Computed values

Pd3TlH in Pm-3m by DFT (r2SCAN) -> formation energy -0.28 eV per atom
LiHf2Mo in Fm-3m by DFT (r2SCAN) -> formation energy 0.08 eV per atom
CaMg5Te2O12 in P1 by DFT (r2SCAN) -> formation energy -2.36 eV per atom
Ba2VWO6 in P1 by r2SCAN+U -> formation energy -2.80 eV per atom
Cs2LiLaBi2 in Ibam by DFT (r2SCAN) -> formation energy -0.77 eV per atom
K4PbO3 in P21 by DFT (r2SCAN) -> formation energy -1.31 eV per atom
SrGe(BO3)2 in P21/c by DFT (r2SCAN) -> formation energy -2.55 eV per atom
Cu2B2S3 in C2/m by DFT (PBE) -> formation energy -0.25 eV per atom
Ba2PbFeO6 in I4mm by DFT (r2SCAN) -> formation energy -2.04 eV per atom
Sr3Ni2O5Cl2 in I4/mmm by DFT (r2SCAN) -> formation energy -2.20 eV per atom
Bi4CuCoO8 in P-4 by DFT (r2SCAN) -> formation energy -1.13 eV per atom
MnTlSb in P4/nmm by DFT (r2SCAN) -> formation energy -0.15 eV per atom
Fe7Ga in Fm-3m by DFT (r2SCAN) -> formation energy 0.00 eV per atom
Zr5AlSn3 in P63/mcm by DFT (r2SCAN) -> formation energy -0.66 eV per atom
TlPdSb2O8 in P-1 by DFT (r2SCAN) -> formation energy -1.11 eV per atom
Tl2SiKrF6 in I4/mmm by DFT (r2SCAN) -> formation energy -2.55 eV per atom
K2SnGe2O7 in C2/c by DFT (r2SCAN) -> formation energy -1.94 eV per atom
LiFe2NbO6 in Fdd2 by r2SCAN+U -> formation energy -2.19 eV per atom
La2GaGe2 in Cmcm by DFT (r2SCAN) -> formation energy -0.85 eV per atom
ScS in P63/mmc by DFT (PBE) -> formation energy -1.85 eV per atom [measured: ScS (NaCl type, Fm-3m): formation enthalpy -413 kJ/mol (298 K)]
V6PtAu in Pm-3, without spin polarization by DFT (r2SCAN) -> formation energy -0.28 eV per atom
Na5Pu3O12 in R3 by DFT (r2SCAN) -> formation energy -2.42 eV per atom
LuAgCd in P-62m by DFT (r2SCAN) -> formation energy -0.29 eV per atom
BaReO3N in P-1 by hybrid DFT (HSE06) -> formation energy -1.82 eV per atom
BaCd2As2 in I4/mmm by HSEsol -> formation energy -0.71 eV per atom
maldonite (Au2Bi) by DFT (r2SCAN) -> formation energy 0.02 eV per atom
Fe2O3 in C2/c by hybrid DFT (HSE06) -> formation energy -1.73 eV per atom [measured: Fe2O3 (R-3c): formation enthalpy -825 kJ/mol (dehydrated at 400 C)]
HfTaN3 in Cmcm by DFT (r2SCAN) -> formation energy -1.52 eV per atom
HfTi2N3I3 in Pmmn by r2SCAN+rVV10 -> formation energy -1.47 eV per atom
RbAuS in Cmcm by r2SCAN+rVV10 -> formation energy -0.85 eV per atom
PaZrIr6 in P4/mmm by DFT (r2SCAN) -> formation energy -0.85 eV per atom
EuRhAsH in P4/nmm by DFT (r2SCAN) -> formation energy -0.93 eV per atom